Q: What does HSE06 give for Ga on Si's site next to O on C's site in 4H-SiC in P63mc (in its lowest form at each charge) (remark: not checked against measurements)?
A: The lowest eigenvalue of the elastic dipole tensor in charge state 0 (positive for lattice expansion) is 3.4 eV, the median of the three elastic dipole tensor eigenvalues for the defect with charge 0 (positive when the crystal tends to expand) is 4.3 eV and the largest principal value of the elastic dipole tensor in charge state 0 (positive for lattice expansion) is 14.0 eV.

Task: estimate the PW6B95-D3(BJ)//ωB97X-D3(BJ) result for the reactant complex of the gas-phase oxidative addition Ru(PF3)4 + HCl → RuHCl(PF3)4 (singlet) (remark: not checked against measurements).
Answer: ΔH(298 K) relative to separated reactants -41.0 kJ mol⁻¹

Q: What does r²SCAN+rVV10 give for one N2 molecule in Si-rich a-SiN:H with 13 at.% H (Si₅₂N₅₆H₁₆ model) (static geometry at the minimum-energy site of one simulation cell, centre 2.09 Å from the closest atom of the guest-free glass, closest contact N···H = 2.23 Å) (remark: the glass is a bond-switching model; for the intact gas, which may also react with the glass)?
A: The atoms-in-molecules (AIM) net molecular charge is -0.07 e, the internuclear distance of the molecule's bond is 1.114 Å, the largest single-atom displacement of the glass network is 0.61 Å and the glass strain energy is 0.18 eV.

Task: estimate the r²SCAN+rVV10//rev-vdW-DF2 result for the reaction Cu(hfac)(cod)* → Cu(hfac)* + cod* on Al-terminated θ-CuAl2(001) precovered with 15.9 Al per nm² (1.83 nm² cell, cod: 1,5-cyclooctadiene, hfac: hexafluoroacetylacetonate) (remark: the same calculation in rev-vdW-DF2 missed its lab check on clean surfaces' barriers; the saddle has no imaginary mode on a rigid slab; the surface itself rearranges).
Answer: ETS relative to the gas-phase reactant -2.53 eV

Q: What does r²SCAN+rVV10 give for the reaction Ge-Ge + CH3OH → Ge-OCH3 + H-Ge of one molecule with one Ge-Ge bond in amorphous-phase GeSe (one 2.6 Å bond taken as representative, with the attacked Ge bonded to 3 Se and 1 Ge and the leaving Ge bonded to 2 Se and 1 Ge at angles of 94° and 103° to the bond) (remark: a learned potential made the glass)?
A: The calculated zone-center band gap of the bare supercell before adding the molecule is 0.90 eV and the calculated Γ-point band gap of the supercell in the pre-reaction complex is 0.93 eV.

Task: estimate the PBEsol result for a (100) TiO₂/SiO₂ SL (anatase) (2 and 1 cation planes in turn, stress-free, space group P1, the ideal anatase cell's axes) (remark: not checked against measurements).
Answer: mean Ti polar displacement ⟨ua⟩ 0.010 Å, b component of the average Ti polar displacement 0.018 Å, average c-axis polar displacement of titanium atoms 0.005 Å and polarization P from ionic displacements and formal charges 14.7 μC cm⁻²

Q: What does HSE06 ΔSCF on r²SCAN+rVV10 geometries give for an O atom (in C5HF6O2; bonded to C, and to In of the surface; one of 2 alike) of reacted hexafluoroacetylacetone (enol) (split into C5HF6O2 (on In) and H (on O)) on In₂O₃(111) (bixbyite, fluorinated, bridging F at 3.4 nm⁻²) (adsorbate coverage of 0.56 per nm²) (remark: its lab check passed, but had no case like this; other products may be lower)?
A: The O 1s core-level binding energy (CLBE, from the surface's pre-adsorption vacuum level, aligned to one measured peak) is 537.66 eV and the O 1s core-level shift with respect to the substrate line is 2.30 eV.

Task: estimate the binary-encounter-Bethe (BEB) theory on G0W0 levels//ωB97X-D3(BJ) result for gaseous IrH(PF3)3 (name: hydridotris(trifluorophosphine)iridium) (remark: not checked against measurements).
Answer: electron-impact ionization rate constant (Maxwellian EEDF, Te = 2 eV) 5.4e-16 m³/s, electron-impact ionization rate constant (Maxwellian EEDF, Te = 3 eV) 3.9e-15 m³/s, electron-impact ionization rate constant (Maxwellian EEDF, Te = 5 eV) 2.5e-14 m³/s and electron-impact ionization rate constant (Maxwellian EEDF, Te = 10 eV) 1.4e-13 m³/s